Simulation summary

crystal	symmetry	functional	result	measured
A7 phosphorus	-	WC+SOC	calculated band gap 0.00 eV	P (black phosphorus): band gap = 0.31 eV (direct, bulk)
K2PbBi2	Ibam	optB86b-vdW	density of states within about 0.4 eV of the Fermi level 0.580 states/eV per atom	-